Calculated properties

sodium hexafluorogallate (Na3GaF6) (Ia-3) by HSE06 => net magnetization 0.0 μB/atom
GeTe (R-3m) by r2SCAN+rVV10 => signed distance to the hull of all other phases (positive above) -36 meV/atom, DOS at EF 0.03 per eV per atom